Calculated properties

Compound & Space group & System & Method & Remark & Result & lab value \\
\hline
orthorhombic BaMgSnAs$_{2}$ (100) surface & Cmc2$_{1}$, #36 & 4.5 Å slab & DFT-HSE06 & - & calculated minimum vertical band gap 1.901 eV & - \\
tetragonal Rb$_{4}$OBr$_{2}$ & I4/mmm, #139 & - & DFT-PBEsol & - & calculated minimum vertical band gap 0.590 eV & - \\
monoclinic ordered Ga$_{0.2}$Al$_{0.8}$P$_{0.2}$As$_{0.8}$ (010) surface & Cm, #8 & 6.0 Å slab & DFT-HSE06 & - & calculated minimum vertical band gap 1.213 eV & - \\
tetragonal Cs$_{2}$N$_{3}$Br (100) surface & P4/mbm, #127 & 9.4 Å slab & DFT-HSE06 & - & calculated minimum vertical band gap 4.794 eV & - \\
BaSbSe2F & P21/c & sheet, 1 layer & EV93 & - & calculated minimum vertical band gap 1.762 eV & - \\
monoclinic Pb$_{6}$S$_{5}$Te (010) surface & C2/m, #12 & 12.8 Å slab & DFT-HSE06 & - & calculated minimum vertical band gap 1.754 eV & - \\
tetragonal Cs$_{2}$CuAuI$_{6}$ (100) surface & I4/mmm, #139 & 12.1 Å slab & DFT-PBEsol & - & calculated minimum vertical band gap 0.543 eV & - \\
orthorhombic HfSnGe$_{2}$O$_{8}$ (010) surface & Cmmm, #65 & 9.9 Å slab & DFT-HSE06 & - & calculated minimum vertical band gap 3.264 eV & - \\
monoclinic RbVCl$_{6}$ (010) surface & C2/m, #12 & 13.8 Å slab & DFT-HSE06 & - & calculated minimum vertical band gap 1.985 eV & - \\
In4AlAs3Sb2 & R3m & (11-20) surface, 4.4 Å film & DFT-r2SCAN & - & calculated minimum vertical band gap 1.869 eV & - \\
tetragonal LaInOSe$_{2}$ (100) surface & P4/nmm, #129 & 8.2 Å slab & DFT-PBEsol & - & calculated minimum vertical band gap 1.270 eV & - \\
BaMgF$_{4}$ & - & thin (010)-oriented layer, thickness ~7 Å, Cl replacing the outermost F atoms & DFT-HSE06 & - & calculated minimum vertical band gap 4.399 eV & - \\
Sr2CeO4 & Pbam & (010) surface, 15.4 Å film & DFT-PBEsol & - & calculated minimum vertical band gap 2.328 eV & - \\
NaLi2AsO4 & Pmn21 & - & DFT-PBEsol & - & calculated minimum vertical band gap 4.222 eV & - \\
BeAg2SnS4 & I-42m & - & HISS & - & calculated minimum vertical band gap 2.002 eV; hole effective mass m$_{h}$* harmonically averaged over directions 0.478 mₑ & - \\
monoclinic Ba$_{2}$CdB$_{2}$O$_{6}$ & C2/m, #12 & - & DFT-r2SCAN & - & calculated minimum vertical band gap 3.964 eV & - \\
tetragonal ordered AlP$_{0.5}$Sb$_{0.5}$ (110) surface & I$\bar{4}$2d, #122 & 10.3 Å slab & r2SCAN+D3(BJ) & - & calculated minimum vertical band gap 1.316 eV & - \\
monoclinic SnTeS$_{4}$ & P2/m, #10 & 2D slab, 2-layer slab & r2SCAN+D3(BJ)-ATM & - & calculated minimum vertical band gap 1.243 eV & - \\
Hg2Zn3Se4Te & R3m & (010) surface, 6.3 Å film & DFT-HSE06 & - & calculated minimum vertical band gap 1.953 eV & - \\
monoclinic Cs$_{2}$HfCl$_{4}$Br$_{2}$ (100) surface & C2/m, #12 & 6.4 Å slab & DFT-HSE06 & - & calculated minimum vertical band gap 5.059 eV & - \\
SrO3 & Aea2 & - & DFT-HSE06 & - & calculated minimum vertical band gap 4.537 eV & - \\
tetragonal Pb$_{3}$SnSe$_{4}$ (110) surface & P4/mmm, #123 & 12.1 Å slab & DFT-HSE06 & - & calculated minimum vertical band gap 1.330 eV & - \\
trigonal Tl$_{2}$ZrF$_{6}$ (10$\bar{1}$0) surface & P$\bar{3}$m1, #164 & 5.3 Å slab & GW (G0W0@PBEsol) & doubtful & calculated minimum vertical band gap 9.082 eV & - \\
monoclinic HfSn$_{3}$S$_{5}$Se$_{3}$ & Pm, #6 & 2D slab, 2-layer slab & HSE06+D3 & - & calculated minimum vertical band gap 1.651 eV & - \\
tetragonal Cs$_{2}$TlCl$_{5}$ (100) surface & I4mm, #107 & 11.6 Å slab & DFT-HSE06 & - & calculated minimum vertical band gap 3.628 eV & - \\
alpha-B (10$\bar{1}$1) surface & R$\bar{3}$m, #166 & 4.0 Å slab & DFT-PBEsol & - & calculated minimum vertical band gap 0.175 eV & B (amorphous): smallest direct gap 2.08 eV (298 K, onset of direct absorption, tentative assignment, 0.37 um film, optical absorption) \\
monoclinic ordered Ga$_{0.6}$Al$_{0.4}$As$_{0.8}$Sb$_{0.2}$ & Cm, #8 & - & HSE12s & - & calculated minimum vertical band gap 1.597 eV & - \\
NbGaF6 & Fm-3m & (001) surface, 9.0 Å film & DFT-HSE06 & - & calculated minimum vertical band gap 4.347 eV & - \\
monoclinic Na$_{2}$ZrSe$_{3}$ (010) surface & C2/m, #12 & 6.0 Å slab & DFT-HSE06 & - & calculated minimum vertical band gap 1.644 eV & - \\
InAl$_{2}$P$_{2}$As & - & thin (100)-oriented layer, thickness: approx. 8 Å, indexing: ordered cell, substitution: Sb for outermost As & DFT-HSE06 & - & calculated minimum vertical band gap 1.834 eV & - \\
monoclinic LuBiO$_{4}$ (010) surface & C2/c, #15 & 10.9 Å slab & r2SCAN+D4 & - & calculated minimum vertical band gap 1.352 eV & - \\
monoclinic ordered CdS$_{0.25}$Se$_{0.75}$ (010) surface & C2/m, #12 & 7.9 Å slab & HSE12s & - & calculated minimum vertical band gap 0.950 eV & - \\